| crystal | symmetry | case | method | remark | energy relative to the Pmm2 ordering [meV atom⁻¹] |
|---|---|---|---|---|---|
| In2AlGaAs3Sb | Amm2 | Amm2 order with 100% unlike pairs | PBEsol | - | 9.044 |
| Mo2S3Se | Pmn21 | - | GFN1-xTB (tight binding) | doubtful: it relaxed to a cell whose proportions differ from the given one's by over 8% | -1.273 |
| Ba2ScTaO6 | P4/mmm | P4/mmm order with 67% unlike pairs | SCAN | doubtful: it includes the strain energy of another functional's geometry | -39.38 |
| ordered InP0.5As0.25Sb0.25 | P-4m2 | - | PBE | - | 2.344 |
| In3AlP2As2 | Amm2 | Amm2 order with 42% unlike pairs | r2SCAN | - | 6.989 |
| ordered PbS0.25Se0.25Te0.5 | C2 | - | LDA | - | 8.270 |
| ordered In0.5Ga0.5P0.5Sb0.5 | I-4m2 | - | PBEsol+D3 | - | 6.334 |